[optB86b-vdW] Cs2PdBi2 (Cmce): magnetization M = 0.00 μB/atom
[r2SCAN meta-GGA] Lu2O2S (P63/mmc): magnetization M = 0.00 μB/atom
[r2SCAN meta-GGA] HfTi3Ir4 (I4/mmm): magnetization M = 0.00 μB/atom
[r2SCAN meta-GGA] MgSiP2 (Pna21): magnetization M = 0.00 μB/atom
[r2SCAN meta-GGA] VNi5 (P2/m): magnetization M = 0.34 μB/atom
[r2SCAN meta-GGA] BaAc2O4 (I-42d): magnetization M = 0.00 μB/atom
[r2SCAN meta-GGA] Sr2Nd2O5 (Cmcm) (remark: 4f moments left out): magnetization M = 0.00 μB/atom
[r²SCAN+rVV10] Y8Bi5Sn3Te24 (Cm): magnetization M = 0.00 μB/atom